At the r2SCAN+D3(BJ)-ATM level, ZnCd$_{2}$Al$_{3}$Bi$_{3}$S$_{3}$ (Cm) shows a formation energy of -0.43 eV/atom.
At the BLYP level, ordered Mo$_{0.75}$W$_{0.25}$ (Pm$\bar{3}$n) shows a near-Fermi-level density of states (DOS, window half-width ≈ 0.2 eV) of 0.567 states/eV per atom.
At the SCAN level, PbSi$_{3}$ (P$\bar{6}$m2) shows a near-Fermi-level density of states (DOS, window half-width ≈ 0.2 eV) of 0.159 states/eV per atom.
According to r2SCAN+SOC, NbMo2C (Cmcm) has a formation energy of -0.07 eV/atom.
At the HISS+SOC level, Na$_{2}$CdSiSe$_{2}$Te$_{2}$ (C2) (fixed Ag$_{2}$CdSiSe$_{2}$Te$_{2}$ cell) shows a theoretical E$_{g}$ (direct) of 2.345 eV.
According to r2SCAN+D3(BJ), 1T-SnSe2 (P-3m1) has a lowest Γ-point phonon frequency excluding acoustic modes (imaginary reported as negative) of 122.6 cm-1.
At the TM level, TaRhAu2 (P4/mmm) shows a formation energy of 0.03 eV/atom.
According to r²SCAN, Zr$_{4}$V$_{4}$SnGe$_{3}$ (I4mm) has a V/N of 17.5 Å³/atom.
According to optB88-vdW, CaLaPd$_{2}$As$_{2}$ (P$\bar{3}$m1) has a formation energy of -1.15 eV/atom.
At the r²SCAN level, TaPtIn (F$\bar{4}$3m) shows a hole eff. mass (directional harmonic avg.) of 0.274 m_0.
At the GGA-PBEsol level, ordered Mg$_{0.2}$Cd$_{0.8}$Te (I$\bar{4}$m2) (biaxially strained by -3% in the (001) plane) shows a strain energy per atom of 7.956 meV/atom and a direction-averaged in-plane stress σ$_{ip}$ (positive for tension) of -1.280 GPa.
At the PET-OMat-S (machine-learned potential) level, Cd$_{6}$S$_{4}$SeTe (P3m1) shows a formation energy of -0.59 eV/atom.
At the GGA-PBEsol level, V$_{2}$W$_{2}$CN (I$\bar{4}$m2) shows a single-crystal elastic constant C33 of 415.6 GPa, a single-crystal elastic constant C44 of 145.3 GPa, a directionally averaged bare plasma frequency of 4.416 eV, an in-plane Drude plasma frequency of 4.483 eV, a Drude plasma frequency for light polarized along c of 4.279 eV and a ρ$_{0λ}$ averaged over transport directions of 10.78 10⁻¹⁶ Ω m².
At the r²SCAN level, Ag$_{2}$In (Cmcm) (biaxially strained by +1.5% in the (001) plane) shows a V/N of 19.2 Å³/atom.
According to DD-r2SCANH+SOC, CaGaH$_{5}$ (P2$_{1}$) (biaxially strained by +2% in the (001) plane) has a theoretical E$_{g}$ (direct) of 5.000 eV.
At the AM05 level, LiTiIrSi (F-43m) shows a V/N of 13.0 Å³/atom.
According to GGA-PBEsol, AuCl (I41/amd) (+1.5% biaxial strain in the (001) plane) has a V/N of 25.1 Å³/atom.
According to HSE06+D3, Be2Br3Cl (P1) has a theoretical energy band gap of 6.75 eV.
At the DD-PBE0 level, Ga3AlPAs3 (Amm2) (+0.75% biaxial strain in the (001) plane) shows a theoretical energy band gap of 1.38 eV.
At the r²SCAN level, As3GaN4 (P3m1) shows a volumetric mass density of 5.178 g cm⁻³, an average nearest-neighbor distance of 1.934 Å, a unit-cell parameter a of 3.683 Å, a unit cell dimension c of 9.571 Å and an As-site bond length averaged over the 4 nearest neighbours of 2.109 Å.
At the SCAN level, Ti$_{5}$CuAl$_{4}$ (P4/mmm) (remark: doubtful: it includes the strain energy of another functional's geometry) shows a formation energy of -0.39 eV/atom.
At the MACE-MPA-0 (machine-learned potential) level, La$_{2}$GeTiO$_{6}$ (R$\bar{3}$) shows a single-crystal elastic constant C44 of 23.32 GPa, a Poisson's ratio (Voigt–Reuss–Hill average) of 0.376, a v$_{L}$ (polycrystal) of 5.347 km/s, a transverse elastic wave velocity in the polycrystal of 2.382 km/s and a Debye temperature from elastic wave velocities of 334.4 K.
At the r²SCAN level, ZrAgGe$_{2}$ (P4/nmm) shows an e-ph resistivity at 300 K (I ∥ ab) of 25.60 μΩ-cm, a ρ$_{ph}$(300 K) along c of 47.32 μΩ-cm, an electron-phonon coupling constant λ of 0.510 and an electronic mean free path at T = 300 K of 5.729 nm.
At the HISS level, In$_{7}$P$_{2}$As$_{5}$ (R3m) shows a theoretical energy band gap of 1.05 eV.
According to r²SCAN, TiRuSi (P$\bar{6}$2m) has a volumetric mass density of 6.914 g cm⁻³, an average nearest-neighbor distance of 2.487 Å, a unit-cell parameter a of 6.455 Å, a unit cell dimension c of 3.535 Å and a Ru-site bond length averaged over the 12 nearest neighbours of 2.719 Å.
At the EAM (force field) level, Zr$_{4}$AuCu (I422) shows a lowest Γ-point phonon frequency excluding acoustic modes (imaginary reported as negative) of 59.75 cm-1.
At the GGA-PBEsol level, CsLaTe$_{2}$ (P6$_{3}$/mmc) shows an ε$_{s}$ of 12.6.
According to GGA-PBEsol, BaTa$_{2}$P$_{2}$ (I4/mmm) has a lowest Γ-point phonon frequency excluding acoustic modes (imaginary reported as negative) of 81.45 cm-1, an e-ph resistivity at 300 K (I ∥ ab) of 15.34 μΩ-cm, a ρ$_{ph}$(300 K) along c of 56.34 μΩ-cm, an electron-phonon coupling constant λ of 0.355 and an electronic mean free path at T = 300 K of 8.930 nm.
At the r²SCAN level, BeZnTe$_{2}$ (P$\bar{4}$m2) (-0.75% [001] uniaxial strain) shows a unit-cell parameter a of 4.163 Å, a unit cell dimension c of 5.882 Å, a volumetric mass density of 5.369 g cm⁻³, an average nearest-neighbor distance of 2.516 Å, a minimum first-shell coordination distance d$_{min}$ of Te of 2.482 Å and a longest center-to-vertex distance in the Te coordination polyhedron of 2.619 Å.
According to PET-OMat-S (machine-learned potential), C54 TiGe2 (Fddd) (+2% biaxial strain in the (100) plane) has a strain energy per atom of 10.36 meV/atom and a direction-averaged in-plane stress σ$_{ip}$ (positive for tension) of 4.947 GPa.
According to r²SCAN, Ta$_{2}$V$_{3}$Cr (R$\bar{3}$m) has a V/N of 14.6 Å³/atom.
At the GGA-PBEsol level, AlHf$_{4}$N$_{4}$ (I4/m) (at 16 GPa) (remark: without LO-TO splitting) shows a highest Γ-point phonon frequency of 614 cm-1.